Within RPBE, a single Ir adatom at a B step (with a triangular microfacet), with Sn in every second site of its edge, of Ir(111) (remark: the adatom is metastable, as it's lower once it enters or rearranges the surface; the added element's arrangement is assumed) is found to have an energy at the step's foot relative to the terrace of -0.882 eV.

Within RPBE, an isolated Cu adatom at an Ge-alloyed close-packed step edge on Cu(100) (Ge in alternate edge sites) (remark: the added element's arrangement is assumed) is found to have an energy at the step's foot relative to the terrace of -0.221 eV.

Within RPBE, a Ru monomer at a close-packed step on Rh(100) (remark: functionals disagree on its spin) is found to have an energy at the step's foot relative to the terrace of -0.327 eV.